HfSiGe2O8 (space group No. 65) by PBEsol (remark: without LO-TO splitting) → highest zone-center phonon 849 cm⁻¹
RuPdAlGa (space group Pmmm) by r2SCAN → volume 13.7 Å³ per atom